HSE06 on r²SCAN geometries gives an O atom (bonded to 3 In; to 4 In without the defect; 3.93 Å from the defect) at interstitial H (charge -1; as H on metal; nearest metals In at 1.9 Å, In at 2.0 Å, In at 2.6 Å, In at 3.2 Å and In at 3.5 Å) in a-InZnO (In:Zn = 1:1) (remark: such values missed their lab check; a learned potential made the glass; usually not the lowest form at this charge) a ¹⁷O quadrupole coupling constant (C_Q) of 3.47 MHz.
DFT (r2SCAN) predicts that an O atom (bonded to 2 Ga and 1 Zn; 3.05 Å from the defect) at interstitial H (charge +1; as a hydroxyl; nearest metals Ga at 2.4 Å, Ga at 2.5 Å, Ga at 2.5 Å, Zn at 2.6 Å and In at 3.1 Å) in amorphous phase of In-Ga-Zn-O with 1:3:2 cation stoichiometry (remark: such values missed their lab check; a learned potential made the glass) has a ¹⁷O quadrupole coupling constant (C_Q) of 5.75 MHz and an asymmetry parameter η of the electric field gradient tensor of 0.20.
HSE06 on r²SCAN geometries gives an O atom (bonded to 2 In, 1 Ga and 1 Zn; to 2 In and 1 Ga without the defect; 1.76 Å from the defect) at an O vacancy holding one H (charge -1; as H on metal; the missing O was bonded to 2 In, 1 Ga and 1 Zn; nearest metals Zn at 2.0 Å, In at 2.2 Å, In at 2.3 Å, Ga at 2.5 Å and Ga at 3.3 Å) in amorphous phase of In-Ga-Zn-O with 4:1:1 cation stoichiometry (remark: such values missed their lab check; a learned potential made the glass; it may ionize in a larger cell; metals trap two of the electrons, and in HSE06 such forms are almost never as stable as charge +1) a ¹⁷O quadrupole coupling constant (C_Q) of -2.51 MHz.
DFT (r2SCAN) gives an O atom (bonded to 1 Ga and 2 Zn; 1.65 Å from the defect) at interstitial H (charge -1; as a hydroxyl; nearest metals Zn at 2.3 Å, Zn at 2.4 Å, Zn at 2.5 Å, Ga at 2.5 Å and Zn at 2.7 Å) in a-GaZnO (Ga:Zn = 1:5) (remark: such values missed their lab check; a learned potential made the glass; metals trap two of the electrons, and in HSE06 such forms are almost never as stable as charge +1; includes a lasting rearrangement of the glass) a ¹⁷O quadrupole coupling constant (C_Q) of 4.08 MHz and an asymmetry parameter η of the electric field gradient tensor of 0.44.
LAK on r²SCAN geometries predicts that an O atom (bonded to 4 In; 2.84 Å from the defect) at an O vacancy (charge +2; the missing O was bonded to 4 In; nearest metals In at 1.8 Å, In at 2.4 Å, In at 2.9 Å, In at 3.0 Å and Zn at 3.2 Å) in a-InZnO (In:Zn = 5:1) (remark: such values missed their lab check; a learned potential made the glass) has a ¹⁷O quadrupole coupling constant (C_Q) of -2.35 MHz.
DFT (r2SCAN) predicts that an O atom (bonded to 3 Ga; 2.52 Å from the defect) at an O vacancy with one H 3.0 Å away (charge -1; as H on metal; the missing O was bonded to 3 Ga; the metals nearest to the vacant site are Ga at 1.4 Å, Ga at 1.7 Å, Ga at 2.2 Å, Ga at 3.5 Å and Ga at 3.5 Å) in a-InGaO (In:Ga = 1:5) (remark: such values missed their lab check; a learned potential made the glass; metals trap two of the electrons, and in HSE06 such forms are almost never as stable as charge +1; includes a lasting rearrangement of the glass) has a ¹⁷O quadrupole coupling constant (C_Q) of 4.34 MHz and an asymmetry parameter η of the electric field gradient tensor of 0.21.
HSE06 on r²SCAN geometries gives an O atom (bonded to 1 In and 3 Zn; 3.14 Å from the defect) (the lower in coupling of 2 such) at an O vacancy (charge 0; the missing O was bonded to 1 In, 1 Ga and 2 Zn; nearest metals Ga at 1.4 Å, Zn at 1.6 Å, Zn at 1.7 Å, In at 2.7 Å and Zn at 3.3 Å) in amorphous phase of In-Ga-Zn-O with 5:1:6 cation stoichiometry (remark: such values missed their lab check; a learned potential made the glass) a ¹⁷O quadrupole coupling constant (C_Q) of -2.90 MHz.
DFT (r2SCAN) predicts that an O atom (bonded to 1 In and 3 Zn; 3.63 Å from the defect) at interstitial H (charge +1; as a hydroxyl; nearest metals Zn at 2.3 Å, Zn at 2.4 Å, Zn at 2.5 Å, Zn at 2.8 Å and In at 3.3 Å) in a-InZnO (In:Zn = 1:3) (remark: such values missed their lab check; a learned potential made the glass; includes a lasting rearrangement of the glass) has a ¹⁷O quadrupole coupling constant (C_Q) of -1.07 MHz and an asymmetry parameter η of the electric field gradient tensor of 0.56.
DFT (r2SCAN) gives an O atom (bonded to 1 In and 3 Ga; 3.84 Å from the defect) at an O vacancy (charge +2; the missing O was bonded to 4 In; nearest metals In at 2.1 Å, In at 2.2 Å, In at 2.2 Å, In at 2.2 Å and Ga at 3.4 Å) in a-InGaO (In:Ga = 1:1) (remark: such values missed their lab check; a learned potential made the glass) a ¹⁷O quadrupole coupling constant (C_Q) of -2.42 MHz and an asymmetry parameter η of the electric field gradient tensor of 0.86.
DFT (r2SCAN) gives an O atom (bonded to 1 In, 1 Ga and 2 Zn; 3.51 Å from the defect) at interstitial H (charge +1; as a hydroxyl; nearest metals Zn at 2.3 Å, Zn at 2.4 Å, Zn at 2.8 Å, Zn at 2.9 Å and In at 2.9 Å) in amorphous In-Ga-Zn oxide (In:Ga:Zn = 1:3:6) (remark: such values missed their lab check; a learned potential made the glass) a ¹⁷O quadrupole coupling constant (C_Q) of 1.87 MHz and an asymmetry parameter η of the electric field gradient tensor of 0.52.
LAK on r²SCAN geometries predicts that an O atom (bonded to 1 Ga and 3 Zn at 1.85 to 2.12 Å) in a-GaZnO (Ga:Zn = 1:1) (quenched sample no. 7, free of defects) (remark: such values missed their lab check; a learned potential made the glass) has a ¹⁷O quadrupole coupling constant (C_Q) of 2.91 MHz.
LAK on r²SCAN geometries gives an O atom (bonded to 2 In and 1 Zn; 3.48 Å from the defect) at interstitial H (charge +1; as a hydroxyl; nearest metals Zn at 2.4 Å, In at 2.7 Å, In at 2.7 Å, In at 2.8 Å and Zn at 2.9 Å) in amorphous phase of In-Ga-Zn-O with 2:1:2 cation stoichiometry (remark: such values missed their lab check; a learned potential made the glass) a ¹⁷O quadrupole coupling constant (C_Q) of 4.23 MHz.
DFT (r2SCAN) gives an O atom (bonded to 1 In and 2 Ga; 2.77 Å from the defect) at an O vacancy (charge 0; the missing O was bonded to 2 In and 1 Ga; nearest metals In at 1.7 Å, In at 1.9 Å, Ga at 2.6 Å, Ga at 3.1 Å and Ga at 3.4 Å) in amorphous phase of In-Ga-Zn-O with 3:2:1 cation stoichiometry (remark: such values missed their lab check; a learned potential made the glass) a ¹⁷O quadrupole coupling constant (C_Q) of 5.89 MHz and an asymmetry parameter η of the electric field gradient tensor of 0.50.
HSE06 on r²SCAN geometries predicts that an O atom (bonded to 3 Ga and 1 Zn; 3.04 Å from the defect) at an O vacancy holding one H (charge -1; as H on metal; the missing O was bonded to 3 Ga and 1 Zn; nearest metals Ga at 1.6 Å, Ga at 1.7 Å, Ga at 2.3 Å, Zn at 2.6 Å and Ga at 3.4 Å) in a-GaZnO (Ga:Zn = 5:1) (remark: such values missed their lab check; a learned potential made the glass; metals trap two of the electrons) has a ¹⁷O quadrupole coupling constant (C_Q) of 2.67 MHz.
LAK on r²SCAN geometries gives an O atom (bonded to 2 In and 2 Ga at 1.92 to 2.37 Å) in a-InGaZnO₄ obtained at a quenching rate of 3 K ps⁻¹ (quenched sample no. 6, free of defects) (remark: such values missed their lab check; a learned potential made the glass) a ¹⁷O quadrupole coupling constant (C_Q) of -2.07 MHz.
LAK on r²SCAN geometries gives an O atom (bonded to 2 Ga; to 3 Ga without the defect; 2.61 Å from the defect) at interstitial H (charge +1; as a hydroxyl; nearest metals Ga at 2.4 Å, Ga at 2.4 Å, Ga at 2.6 Å, Ga at 2.9 Å and Ga at 2.9 Å) in a-GaZnO (Ga:Zn = 2:1) (remark: such values missed their lab check; a learned potential made the glass; includes a lasting rearrangement of the glass) a ¹⁷O quadrupole coupling constant (C_Q) of -6.56 MHz.
DFT (r2SCAN) gives an O atom (neighbours Ga at 1.96 Å (which has 4 O), Zn at 2.02 Å (4 O), Ga at 2.07 Å (4 O), Zn at 2.10 Å (4 O); 2.48 Å from the defect) at an O vacancy (charge +2; the missing O was bonded to 1 Ga and 3 Zn; nearest metals Ga at 2.1 Å, Zn at 2.3 Å, Zn at 2.4 Å, Zn at 2.5 Å and Zn at 3.2 Å) in a-GaZnO (Ga:Zn = 1:2) (remark: such values missed their lab check; a learned potential made the glass) a ¹⁷O quadrupole coupling constant (C_Q) of -3.67 MHz and an asymmetry parameter η of the electric field gradient tensor of 0.22.
LAK on r²SCAN geometries gives an O atom (bonded to 3 In and 1 Ga at 2.00 to 2.29 Å) in amorphous In-Ga-Zn oxide (In:Ga:Zn = 3:1:1) (defect-free, quenched sample 5) (remark: such values missed their lab check; a learned potential made the glass) a ¹⁷O quadrupole coupling constant (C_Q) of 1.69 MHz.
LAK on r²SCAN geometries gives an O atom (bonded to 3 In; to 4 In without the defect; 3.94 Å from the defect) at an O vacancy (charge 0; the missing O was bonded to 4 In; nearest metals In at 1.9 Å, In at 2.1 Å, In at 2.3 Å, In at 2.8 Å and In at 3.9 Å) in amorphous In2O3 (remark: such values missed their lab check; a learned potential made the glass; the structure isn't a minimum in HSE06; it may ionize in a larger cell) a ¹⁷O quadrupole coupling constant (C_Q) of -4.11 MHz.
LAK on r²SCAN geometries gives an O atom (bonded to 1 In and 2 Ga; 3.68 Å from the defect) at interstitial H (charge -1; as a hydroxyl; nearest metals Ga at 2.2 Å, Ga at 2.7 Å, Ga at 2.7 Å, Ga at 2.8 Å and In at 3.0 Å) in amorphous In-Ga-Zn oxide (In:Ga:Zn = 1:4:1) (remark: such values missed their lab check; a learned potential made the glass; metals trap two of the electrons, and in HSE06 such forms are almost never as stable as charge +1; includes a lasting rearrangement of the glass) a ¹⁷O quadrupole coupling constant (C_Q) of 4.87 MHz.
HSE06 on r²SCAN geometries gives an O atom (bonded to 2 In and 2 Zn; 2.70 Å from the defect) at an O vacancy holding two H (charge +2; as one H on metal and a hydroxyl; the missing O was bonded to 4 In; nearest metals In at 1.9 Å, In at 2.0 Å, In at 2.4 Å, In at 2.6 Å and In at 3.3 Å) in amorphous In-Zn oxide (In:Zn = 2:1) (remark: such values missed their lab check; a learned potential made the glass; includes a lasting rearrangement of the glass) a ¹⁷O quadrupole coupling constant (C_Q) of 4.25 MHz.
HSE06 on r²SCAN geometries predicts that an O atom (bonded to 1 Ga and 3 Zn; 3.14 Å from the defect) at an O vacancy (charge +2; the missing O was bonded to 1 In, 1 Ga and 1 Zn; nearest metals Ga at 1.8 Å, Zn at 2.1 Å, In at 2.4 Å, Zn at 3.3 Å and In at 3.4 Å) in amorphous phase of In-Ga-Zn-O with 5:1:3 cation stoichiometry (remark: such values missed their lab check; a learned potential made the glass) has a ¹⁷O quadrupole coupling constant (C_Q) of -3.65 MHz.
DFT (r2SCAN) gives an O atom (bonded to 3 Ga; to 4 Ga without the defect; 3.42 Å from the defect) at interstitial H (charge +1; as a hydroxyl; nearest metals Ga at 2.5 Å, Ga at 2.5 Å, Ga at 2.7 Å, Ga at 2.9 Å and Ga at 3.1 Å) in amorphous Ga2O3 (remark: such values missed their lab check; a learned potential made the glass) a ¹⁷O quadrupole coupling constant (C_Q) of 5.52 MHz and an asymmetry parameter η of the electric field gradient tensor of 0.34.
HSE06 on r²SCAN geometries gives an O atom (bonded to 1 In and 3 Zn; 3.41 Å from the defect) at interstitial H (charge -1; as a hydroxyl; nearest metals Zn at 2.4 Å, Zn at 2.5 Å, Zn at 2.7 Å, Zn at 2.8 Å and Zn at 2.8 Å) in amorphous In-Zn oxide (In:Zn = 1:5) (remark: such values missed their lab check; a learned potential made the glass; it may ionize in a larger cell; metals trap two of the electrons, and in HSE06 such forms are almost never as stable as charge +1) a ¹⁷O quadrupole coupling constant (C_Q) of -2.09 MHz.
LAK on r²SCAN geometries predicts that an O atom (of a hydroxyl; neighbours Zn at 1.99 Å (which has 5 O), In at 2.12 Å (5 O); H at 0.984 Å; 0.98 Å from the defect) at interstitial H (charge -1; as a hydroxyl; nearest metals Zn at 2.4 Å, Ga at 2.6 Å, In at 2.7 Å, In at 2.8 Å and Ga at 3.0 Å) in amorphous In-Ga-Zn oxide (In:Ga:Zn = 2:3:1) (remark: such values missed their lab check; a learned potential made the glass; it may ionize in a larger cell; metals trap two of the electrons, and in HSE06 such forms are almost never as stable as charge +1) has a ¹⁷O quadrupole coupling constant (C_Q) of -5.31 MHz and an asymmetry parameter η of the electric field gradient tensor of 0.45.
LAK on r²SCAN geometries gives an O atom (bonded to 3 In and 1 Ga; 3.55 Å from the defect) at an O vacancy (charge 0; the missing O was bonded to 2 In and 1 Ga; nearest metals Ga at 1.6 Å, In at 1.9 Å, In at 2.6 Å, Ga at 3.1 Å and In at 3.6 Å) in a-InGaO (In:Ga = 2:1) (remark: such values missed their lab check; a learned potential made the glass) a ¹⁷O quadrupole coupling constant (C_Q) of -2.01 MHz.
LAK on r²SCAN geometries gives an O atom (bonded to 3 In and 1 Zn; 2.64 Å from the defect) at interstitial H (charge -1; as H on metal; nearest metals In at 1.8 Å, Zn at 2.2 Å, In at 2.8 Å, In at 3.2 Å and In at 3.2 Å) in amorphous phase of In-Ga-Zn-O with 10:1:1 cation stoichiometry (remark: such values missed their lab check; a learned potential made the glass; usually not the lowest form at this charge; includes a lasting rearrangement of the glass) a ¹⁷O quadrupole coupling constant (C_Q) of 1.79 MHz.
HSE06 on r²SCAN geometries predicts that an O atom (bonded to 3 In and 1 Zn; 3.96 Å from the defect) at an O vacancy with one H 3.7 Å away (charge -1; as H on metal; the missing O was bonded to 2 Ga and 1 Zn; the metals nearest to the vacant site are Zn at 1.4 Å, In at 1.9 Å, Zn at 2.3 Å, Ga at 3.0 Å and Zn at 3.3 Å) in amorphous In-Ga-Zn oxide (In:Ga:Zn = 1:1:2) (remark: such values missed their lab check; a learned potential made the glass; metals trap two of the electrons, and in HSE06 such forms are almost never as stable as charge +1) has a ¹⁷O quadrupole coupling constant (C_Q) of -1.79 MHz.
DFT (r2SCAN) predicts that an O atom (bonded to 2 In and 1 Ga; to 3 In and 1 Ga without the defect; 2.84 Å from the defect) at an O vacancy with one H 3.7 Å away (charge -1; as H on metal; the missing O was bonded to 2 In and 1 Ga; the metals nearest to the vacant site are In at 2.0 Å, In at 2.0 Å, In at 3.4 Å, In at 3.4 Å and In at 3.5 Å) in amorphous In-Ga oxide (In:Ga = 3:1) (remark: such values missed their lab check; a learned potential made the glass; metals trap two of the electrons, and in HSE06 such forms are almost never as stable as charge +1) has a ¹⁷O quadrupole coupling constant (C_Q) of 4.61 MHz and an asymmetry parameter η of the electric field gradient tensor of 0.86.
LAK on r²SCAN geometries predicts that an O atom (bonded to 1 In, 1 Ga and 1 Zn; 2.92 Å from the defect) at an O vacancy holding one H (charge -1; as H on metal; the missing O was bonded to 2 In and 1 Ga; nearest metals Ga at 2.0 Å, In at 2.4 Å, In at 2.4 Å, Zn at 3.1 Å and Ga at 3.1 Å) in amorphous In-Ga-Zn oxide (In:Ga:Zn = 2:1:3) (remark: such values missed their lab check; a learned potential made the glass; it may ionize in a larger cell; metals trap two of the electrons, and in HSE06 such forms are almost never as stable as charge +1; includes a lasting rearrangement of the glass) has a ¹⁷O quadrupole coupling constant (C_Q) of 5.28 MHz.
HSE06 on r²SCAN geometries predicts that an O atom (bonded to 4 Zn; 3.17 Å from the defect) at an O vacancy with one H 2.1 Å away (charge -1; as H on metal; the missing O was bonded to 1 Ga and 2 Zn; the metals nearest to the vacant site are Ga at 1.5 Å, Zn at 1.6 Å, Zn at 1.9 Å, Ga at 3.3 Å and Zn at 3.4 Å) in amorphous phase of In-Ga-Zn-O with 1:1:4 cation stoichiometry (remark: such values missed their lab check; a learned potential made the glass; it may ionize in a larger cell; metals trap two of the electrons, and in HSE06 such forms are almost never as stable as charge +1) has a ¹⁷O quadrupole coupling constant (C_Q) of 1.39 MHz.
DFT (r2SCAN) gives an O atom (bonded to 1 In, 1 Ga and 1 Zn; 3.14 Å from the defect) at an O vacancy with one H 2.9 Å away (charge -1; as H on metal; the missing O was bonded to 2 In, 1 Ga and 1 Zn; the metals nearest to the vacant site are Ga at 1.6 Å, In at 1.9 Å, Zn at 2.3 Å, In at 2.3 Å and Zn at 3.0 Å) in amorphous phase of In-Ga-Zn-O with 2:1:1 cation stoichiometry (remark: such values missed their lab check; a learned potential made the glass; it may ionize in a larger cell; metals trap two of the electrons, and in HSE06 such forms are almost never as stable as charge +1) a ¹⁷O quadrupole coupling constant (C_Q) of 5.62 MHz and an asymmetry parameter η of the electric field gradient tensor of 0.78.